Calculated properties

Calculations on TlCdF3 [Pm-3m] (element: Tl) with r²SCAN yield a r2SCAN ω_min over optical modes at Γ and cell-doubling modes of -78 cm^-1.